We ran r2SCAN+rVV10 with HSE06 band edges on Fm-3m NaH(100) on top of R-3c Al₂O₃(0001) and found that its valence offset (film less substrate) is 0.918 eV and its conduction offset (film less substrate) is -2.38 eV.